{"formula": "Ir₂Si", "sg": "Fm3̄m, cubic", "xc": "r2SCAN", "logarithmic mean energy of the phonons that couple in r2SCAN [meV]": 13.6, "London penetration depth without defects in r2SCAN [nm]": 27, "coherence length without defects in r2SCAN [nm]": 502, "spread of the superconducting gap over the Fermi surface in r2SCAN [%]": 69, "product of λ and the phonons' mean square energy in r2SCAN [meV²]": 197}
{"formula": "Na₂Ga₁₁O₁₇", "sg": "R3̄m, rhombohedral", "xc": "r2SCAN", "least plasma energy over polarisations [eV]": 1.91, "ratio of the second-greatest to the greatest of the three principal plasma energies": 1, "share of sunlight that a flat surface absorbs [%]": 74, "transmittance of daylight through a film 10 nm thick [%]": 98, "plasmonic quality −ε1/ε2 at 633 nm": 0.00, "reflectance at 633 nm [%]": 2}
{"formula": "Ca₂Al₂SnSi₆O₁₈(OH)₂·2H₂O", "sg": "P2₁/c, monoclinic", "xc": "r2SCAN", "shear modulus [GPa]": 41, "Young's modulus [GPa]": 104}
{"formula": "MnFeGe₂", "sg": "P2₁, monoclinic", "case": "(101) face", "xc": "r2SCAN", "work function [eV]": 4.66}